First-principles data

K3Ge(OH)S3·H2O (P-1) | r2SCAN shifted to the HSE06 gap | direct optical absorption onset E_onset at 1 μm⁻¹ 4.63 eV | calculated onset–gap separation (E_onset − E_gap) 0.35 eV | direct optical absorption onset E_onset at 10 μm⁻¹ 5.07 eV | absorption coefficient at 589 nm from direct transitions 0.00 per μm | maximum theoretical PV efficiency for a 0.5-micrometer-thick absorber (direct absorption only) 0.0 %
Pb2MnAlO8B2 (P21/c) | r2SCAN+U shifted to the HSE06 gap | direct optical absorption onset E_onset at 1 μm⁻¹ 3.25 eV | calculated onset–gap separation (E_onset − E_gap) 0.23 eV | direct optical absorption onset E_onset at 10 μm⁻¹ 3.86 eV | absorption coefficient at 589 nm from direct transitions 0.00 per μm | maximum theoretical PV efficiency for a 0.5-micrometer-thick absorber (direct absorption only) 2.4 %
TmCs3F6 (P-1) | r2SCAN shifted to the HSE06 gap (remark: 4f levels left out) | direct optical absorption onset E_onset at 1 μm⁻¹ 8.40 eV | calculated onset–gap separation (E_onset − E_gap) 0.22 eV | direct optical absorption onset E_onset at 10 μm⁻¹ 9.50 eV | absorption coefficient at 589 nm from direct transitions 0.00 per μm | maximum theoretical PV efficiency for a 0.5-micrometer-thick absorber (direct absorption only) 0.0 %
C20H30Li2N2O12 (P-1) | r2SCAN+rVV10 shifted to the HSE06 gap | direct optical absorption onset E_onset at 1 μm⁻¹ 3.14 eV | calculated onset–gap separation (E_onset − E_gap) 0.00 eV | direct optical absorption onset E_onset at 10 μm⁻¹ 3.15 eV | absorption coefficient at 589 nm from direct transitions 0.00 per μm | maximum theoretical PV efficiency for a 0.5-micrometer-thick absorber (direct absorption only) 1.2 %
HfK2H6 (P-62m) | r2SCAN shifted to the HSE06 gap | direct optical absorption onset E_onset at 1 μm⁻¹ 5.24 eV | calculated onset–gap separation (E_onset − E_gap) 0.36 eV | direct optical absorption onset E_onset at 10 μm⁻¹ 5.26 eV | absorption coefficient at 589 nm from direct transitions 0.00 per μm | maximum theoretical PV efficiency for a 0.5-micrometer-thick absorber (direct absorption only) 0.0 %
Ca3(AsO4)2 (C2/m) | r2SCAN shifted to the HSE06 gap | direct optical absorption onset E_onset at 1 μm⁻¹ 5.75 eV | calculated onset–gap separation (E_onset − E_gap) 0.27 eV | direct optical absorption onset E_onset at 10 μm⁻¹ 6.61 eV | absorption coefficient at 589 nm from direct transitions 0.00 per μm | maximum theoretical PV efficiency for a 0.5-micrometer-thick absorber (direct absorption only) 0.0 %
LaHAt2 (P63/mmc) | r2SCAN shifted to the HSE06 gap+SOC | direct optical absorption onset E_onset at 1 μm⁻¹ 2.99 eV | calculated onset–gap separation (E_onset − E_gap) 0.13 eV | direct optical absorption onset E_onset at 10 μm⁻¹ 3.31 eV | absorption coefficient at 589 nm from direct transitions 0.00 per μm | maximum theoretical PV efficiency for a 0.5-micrometer-thick absorber (direct absorption only) 4.8 %
ZnBi2O4 (C2/m) | r2SCAN+rVV10 shifted to the HSE06 gap | direct optical absorption onset E_onset at 1 μm⁻¹ 3.52 eV | calculated onset–gap separation (E_onset − E_gap) 0.61 eV | direct optical absorption onset E_onset at 10 μm⁻¹ 4.12 eV | absorption coefficient at 589 nm from direct transitions 0.00 per μm | maximum theoretical PV efficiency for a 0.5-micrometer-thick absorber (direct absorption only) 1.9 %
AgNa5Cl6 (C2/m) | r2SCAN shifted to the HSE06 gap | direct optical absorption onset E_onset at 1 μm⁻¹ 5.80 eV | calculated onset–gap separation (E_onset − E_gap) 0.96 eV | direct optical absorption onset E_onset at 10 μm⁻¹ 6.80 eV | absorption coefficient at 589 nm from direct transitions 0.00 per μm | maximum theoretical PV efficiency for a 0.5-micrometer-thick absorber (direct absorption only) 0.0 %
ordered Rb1.5Na0.5HgH4 (P-3m1) | r2SCAN shifted to the HSE06 gap | direct optical absorption onset E_onset at 1 μm⁻¹ 4.33 eV | calculated onset–gap separation (E_onset − E_gap) 0.19 eV | direct optical absorption onset E_onset at 10 μm⁻¹ 4.70 eV | absorption coefficient at 589 nm from direct transitions 0.00 per μm | maximum theoretical PV efficiency for a 0.5-micrometer-thick absorber (direct absorption only) 0.0 %
GeOF2 (Pnna) | r2SCAN+rVV10 shifted to the HSE06 gap | direct optical absorption onset E_onset at 1 μm⁻¹ 6.38 eV | calculated onset–gap separation (E_onset − E_gap) 0.19 eV | direct optical absorption onset E_onset at 10 μm⁻¹ 7.07 eV | absorption coefficient at 589 nm from direct transitions 0.00 per μm | maximum theoretical PV efficiency for a 0.5-micrometer-thick absorber (direct absorption only) 0.0 %
NpLi2Cl6 (P42/mnm) | r2SCAN shifted to the HSE06 gap | direct optical absorption onset E_onset at 1 μm⁻¹ 4.32 eV | calculated onset–gap separation (E_onset − E_gap) 0.85 eV | direct optical absorption onset E_onset at 10 μm⁻¹ 4.67 eV | absorption coefficient at 589 nm from direct transitions 0.00 per μm | maximum theoretical PV efficiency for a 0.5-micrometer-thick absorber (direct absorption only) 0.3 %